First-principles data

Within PBEsol, Zn2HfMg (space group Fm-3m) is found to have a calculated band gap of 0.00 eV. In5Nb2 (space group P4/mbm) was studied in rev-vdW-DF2, where its calculated band gap equals 0.00 eV. a (100)-oriented Au6Zr2Sc surface (space group C2/m) (8.6-Å-thick slab) was studied in HSE12s, where its calculated band gap equals 0.00 eV. a (110)-oriented Al3Pt2Ru2Ti surface (space group P4mm) (8.7-Å-thick slab) was studied in r²SCAN, where its calculated band gap equals 0.00 eV. Within HSE06, Mo3WP6SbAs (space group Cm) is found to have a calculated band gap of 0.00 eV. Within HSE06, a (001)-oriented beta-KBH4 surface (9.8-Å-thick slab) is found to have a calculated band gap of 6.92 eV. a (10-10)-oriented GaAg2Ca surface (space group R-3m) (5.2-Å-thick slab) was studied in HSE06, where its calculated band gap equals 0.00 eV. Within PBEsol, a (10-10)-oriented AlY6Te2 surface (space group P-62m) (21.3-Å-thick slab) is found to have a calculated band gap of 0.00 eV. Within PBEsol+D3(BJ), GaSr2SiN (space group P21/m) (remark: doubtful: the gap is so narrow that the bands may be crossed or inverted) is found to have a calculated band gap of 0.06 eV. BiTl2LaSe4 (space group P2/m) was studied in GW (G0W0 from r2SCAN), where its calculated band gap equals 1.14 eV. a (11-20)-oriented AgAuPt2Sc4 surface (space group R-3m) (4.7-Å-thick slab) was studied in HSE06, where its calculated band gap equals 0.00 eV. Zn2Ag6Au (space group C2/m) was studied in HISS, where its calculated band gap equals 0.00 eV. a (101)-oriented ZnW4Ta5 surface (space group P4/mmm) (12.7-Å-thick slab) was studied in HISS, where its calculated band gap equals 0.00 eV. a (010)-oriented V5TaC6 surface (space group C2/m) (4.4-Å-thick slab) was studied in r²SCAN, where its calculated band gap equals 0.00 eV. a (110)-oriented Sn2Pb2S3Se surface (space group P4mm) (5.9-Å-thick slab) was studied in r²SCAN, where its calculated band gap equals 1.89 eV. a (10-11)-oriented Al7La6 surface (space group R-3m) (9.9-Å-thick slab) was studied in HSE06, where its calculated band gap equals 0.00 eV. Within LDA, Nb2ScLuSi2 (space group P4mm) is found to have a calculated band gap of 0.00 eV. BiSnCdSb (space group I212121) was studied in HSE06, where its calculated band gap equals 0.00 eV. a (010)-oriented Sn5GeSe6 surface (space group C2/m) (12.5-Å-thick slab) was studied in HSE12s, where its calculated band gap equals 1.07 eV. The (010) surface of InBiTe (space group Pnma) (6.7 Å film) was studied in HSE06, where its calculated band gap equals 0.80 eV. a (010)-oriented PtLu2 surface (space group Pnma) (9.2-Å-thick slab) was studied in HSEsol, where its calculated band gap equals 0.00 eV. a (100)-oriented VZr2N2 surface (space group C2/m) (9.0-Å-thick slab) was studied in HSE06 (remark: doubtful), where its calculated band gap equals 0.00 eV. a (010)-oriented Zn3CdS2Se2 surface (space group Cm) (4.0-Å-thick slab) was studied in LDA, where its calculated band gap equals 2.72 eV. GeSb2Se4 (space group Cm) was studied in HSE03, where its calculated band gap equals 0.31 eV.